Calculated properties

Formula; Space group; System; Theory; Bulk modulus [GPa]
manganese copper iridium silicide Mn₃Cu₂IrSi₆; C2/m; -; r²SCAN; 217
Ba7Y3S2; Cmmm; -; MACE-MPA-0 (machine-learned potential); 18
intermetallic Ru₇Al₃; C2/m; -; PET-OMAD-S (machine-learned potential); 246
intermetallic Nb₂TaW₆; C2/m; -; PET-OMat-S (machine-learned potential); 253
cadmium lanthanum sulfide CdLa₅S₈; I4̄; -; PET-OMat-S (machine-learned potential); 61
intermetallic ScPtCuAl; F4̄3m; -; PET-OMat-S (machine-learned potential); 132
P2-NaCoO2; P63/mmc; -; PET-OMat-S (machine-learned potential); 135
intermetallic CoAg₄Cu₃; P3m1; -; EAM (force field); 119
ScSeCl; Pmmn; -; HSE06+D3; 26
intermetallic ZrRuCoAl; F4̄3m; at the lattice parameters of ZrRuCoGa; PET-OMat-S (machine-learned potential); 175
Cd₂GeSe₄; I4̄2m; -; MACE-MPA-0 (machine-learned potential); 25
intermetallic TiIr₄Cu; F4̄3m; -; GGA-PBEsol; 261
intermetallic CoAg₂Cu; P4/mmm; -; SevenNet-0 (machine-learned potential); 99
intermetallic MnFe₂Pb₃; Cmmm; -; PET-OMat-S (machine-learned potential); 48
Hg3ZnSTe3; R3m; -; GGA-PBEsol; 46
FrRbNaSb; P-3m1; -; GGA-PBEsol; 12